DFT results

B2 CoAl in Pm-3m, -1% uniaxial strain along [001]; optB88-vdW (remark: doubtful); mean Fermi velocity ⟨v_F⟩: 2.858 10⁵ m/s
hcp Zn in P63/mmc, -2.4% biaxial strain in the (0001) plane; PBE (remark: doubtful); mean Fermi velocity ⟨v_F⟩: 13.93 10⁵ m/s
D022 vanadium trialuminide, +4.5% uniaxial deformation along [110]; PBE; mean Fermi velocity ⟨v_F⟩: 2.013 10⁵ m/s; elastic strain energy: 22.93 meV atom⁻¹; uniaxial normal stress (compression negative): 10.40 GPa
rock-salt zinc sulfide in Fm-3m, cubic; LDA; mean Fermi velocity ⟨v_F⟩: 4.247 10⁵ m/s; total energy per atom referenced to the zinc-blende (B3) structure: 272.3 meV atom⁻¹